Compound & Case & Method & Remark & Final polar angle of the scattered F atom relative to the surface normal [°] & θ_scat of reflected F (measured from the incident direction) [°] \\
\hline
bare Mo(110) & one impact of a neutral 5 eV F atom, incident along the normal, aimed at a point 0.1 Å from the highest Mo atom, on a line that passes 0.10 Å from Mo at the top and 1.47 Å from Mo 2.1 Å below the top, slab at 0 K & r²SCAN molecular dynamics & not checked against measurements; one trajectory, not a mean & 14 & 166 \\